Task: estimate the CCSD(T)-corrected RPA+rSE//r2SCAN+rVV10 result for EtSH adsorbed on β-Si3N4(0001) with 6.0 F and 6.0 NH per nm² (coverage 0.67 per nm², intact) (remark: not checked against measurements).
Answer: adsorption energy (negative if bound) -0.41 eV

Q: What does RPBE-D3//r2SCAN+rVV10 give for ClF3 on chlorinated rutile TiO2(110) (2.6 terminal Cl and 2.6 bridging Cl per nm²) (0.87 intact molecules per nm²) (remark: not checked against measurements; depends on the slab's thickness; at best metastable, as a reacted form is lower in r2SCAN+rVV10)?
A: The adsorption energy (negative if bound) is -0.72 eV.

Task: estimate the ωB97M-V//r2SCAN+rVV10 result for O3 on clean Ge(100)-p(2×2) with buckled dimers (0.78 intact molecules per nm²) (remark: the same calculation in r2SCAN+rVV10 missed its lab check; at best metastable, as a reacted form is lower in r2SCAN+rVV10).
Answer: adsorption energy (negative if bound) -4.09 eV

Q: What does r2SCAN+rVV10 give for WF6 adsorbed on amorphous HfO2 with 6.7 F per nm² (coverage 0.84 per nm², intact) (remark: not checked against measurements; one small patch, and a learned potential made the glass; the surface is metastable, as it has a lower form; a bond of the surface opens)?
A: The adsorption energy (negative if bound) is -1.71 eV.